Calculations on Ga-site Li at a c-type TSD in gallium(III) nitride (space group P6_3mc, no. 186) (b = [0001], line direction [0001], lowest-energy core found, one defect every 10.4 Å along the line) with r2SCAN yield a distance between Li and its closest neighboring atom at the core, charge +1 of 1.86 Å, a net atomic charge of Li at the dislocation core from Löwdin population analysis, charge state +1 of 0.80 e, a Hirshfeld magnetic moment of Li at the dislocation core in charge state +1 of 0.01 Bohr magnetons, a core-centre distance of the minimum-energy site, charge +1 of 1.8 Å and a percentage excess in Voronoi volume, in the pristine core, at its preferred site in charge state +1 of 7.6 %.